DFT results

Task: estimate the r2SCAN+rVV10 result for a surface Ir atom (bonded to 9 Ir, and to N of the adsorbate; 0.1 Å above the adsorbate-free surface's top heavy atom) beside reacted SiH2(NMe2)2 (split into C4H12N2Si (on Ir) and 2 × H (on Ir)) on Ir(111) (clean surface) (areal coverage of 0.98 per square nanometer) (remark: other products may be lower).
Answer: shortest Ir–Ir bond length 2.68 Å, d_max(Ir–Ir) 2.79 Å and r(Ir_surf–N_ads) 2.21 Å